With r2SCAN+rVV10, we obtain for the Ag(100)/ZrSiSe(001) interface a work of separation of 0.918 J/m², a shortest distance across of 2.64 Å and a contact potential of -0.611 eV.

With r2SCAN+rVV10, we obtain for the Sc2O3(110)/Pt(111) interface (remark: this method failed a lab check: a work of adhesion's change between two substrates) a work of separation of 1.40 J/m², a work of adhesion (at most twice the metal's surface energy) of 1.40 J/m² and a contact angle of 110 degrees.

With r2SCAN+rVV10, we obtain for the LaPt2(110)/Cu(110) interface, fit 4 a work of separation of 2.85 J/m², a shortest distance across of 2.41 Å and a contact potential of -1.42 eV.

With r2SCAN+rVV10, we obtain for Cu(111) on Ti2N(111) (anti-rutile structure) a work of separation of 2.80 J/m², a work of adhesion (at most twice the metal's surface energy) of 2.80 J/m², a contact angle of 59.2 degrees and a spacing of 2.12 Å.

Calculations on the cubic CdSe(110)/Ta3N5(001) interface with r2SCAN+rVV10 yield a work of separation of 0.800 J/m², a shortest distance across of 2.27 Å and an interface dipole of 0.723 eV.

Calculations on the Mg(0001)/monoclinic MoO2(100) interface, fit 4 with r2SCAN+rVV10 yield a work of separation of 1.75 J/m², a shortest distance across of 1.95 Å and a contact potential of -0.465 eV.

With r2SCAN+rVV10, we obtain for the TaSi2(10-11)/ZrSi(010) interface, fit 3 a work of separation of 2.83 J/m², a shortest distance across of 2.38 Å and a contact potential of 0.0565 eV.

Calculations on the Nb(110)/BaTe3(100) interface with r2SCAN+rVV10 (remark: this method failed a lab check: work of separation) yield a work of separation of 2.64 J/m².